Computed values

Formula  Space group  Method  Remark  Result
tetragonal NaPt3Be2  P4/mmm  DFT (r2SCAN)  -  V/N 13.4 Å^3/atom
orthorhombic HfTaRe  Imma  r2SCAN, for the best-conducting or the mean polarisation  above a zero of ε1 at 0.64 eV that is too damped to count  lowest plasmon energy ħω_p (highest-conductivity or averaged polarization) 21.67 eV